Computed values

## Rb7EuFe6O2(PO4)8 (space group P-1)
hybrid DFT (HSE06) results
highest Eu on-site moment magnitude within atom-centered spheres: 5.88 Bohr magnetons
highest Fe on-site moment magnitude within atom-centered spheres: 4.03 Bohr magnetons
highest O on-site moment magnitude within atom-centered spheres: 0.10 Bohr magnetons

## C13H14Cl2N4OZn (space group P2/c, no. 13)
r2SCAN + SOC results
spin splitting ΔE_VB: 0.00 meV
valence-band spin-splitting coefficient α: 0.00 eV Å
spin splitting Δ_CB: 0.00 meV
conduction-band spin-splitting constant α: 0.00 eV Å